Calculated properties

Ni<sub>3</sub>In<sub>2</sub>S<sub>2</sub> (space group R-3m)
functional: r2SCAN
r2SCAN square-wire resistivity ρ (w = 8 nm, T = 300 K): 39.8 μΩ-cm

CaSn (space group Cmcm)
functional: r2SCAN
r2SCAN square-wire resistivity ρ (w = 8 nm, T = 300 K): 58.7 μΩ-cm